We ran DFT (r2SCAN) on BePt2S3 (space group I-4m2) and found that its formation energy is -0.73 eV/atom.

We ran r²SCAN+rVV10 on Ca₃Hg₂Se₃ (space group P4/mmm) and found that its formation energy is -1.71 eV/atom.

When TlMnO₂ (space group P-1) is calculated with DFT (r2SCAN), the formation energy is -1.54 eV/atom.

When potassium hexafluoroplumbate(IV) (K₂PbF₆) (space group P-3m1) is calculated with r²SCAN0, the formation energy is -2.65 eV/atom.